1. amorphous-phase InGaZnO₄, O atom (bonded to 1 In, 2 Ga and 1 Zn; 2.71 Å from the defect) at an O vacancy (charge 0; the missing O was bonded to 3 In and 1 Ga; nearest metals Ga at 1.8 Å, In at 2.0 Å, In at 2.3 Å, In at 2.6 Å and Ga at 3.6 Å): DFT (r2SCAN) (remark: not checked against measurements; a learned potential made the glass; it may ionize in a larger cell; with the core hole its sign may differ) initial-state O 1s core-level shift (CLS) from the mean O binding energy in the defect-free film 0.78 eV, initial-state O 1s core-level shift (CLS) from the same atom's binding energy in the pristine structure 0.24 eV